First-principles data

When Bi3SbTe6 (R3m) (-2.4% biaxial strain in the (0001) plane) is calculated with SevenNet-0+D3(BJ) (machine-learned potential), the atomic volume is 32.3 Å³/atom.